Within DFT-r2SCAN, La<sub>15</sub>In<sub>4</sub>Sn (space group P4/mmm) is found to have a La–La nearest-neighbor distance of 3.56 Å, a first-neighbor distance r(La–Sn) of 3.56 Å and a first-neighbor distance r(La–In) of 3.58 Å. Within DFT-r2SCAN, rubidium pentahydrogen bis(phosphate) (RbH<sub>5</sub>P<sub>2</sub>O<sub>8</sub>) (space group C2/c) is found to have an average Bader volume per Rb atom of 28.3 Å3, an average Bader volume per H atom of 1.3 Å3, an average Bader volume per P atom of 2.9 Å3 and an average Bader volume per O atom of 18.0 Å3.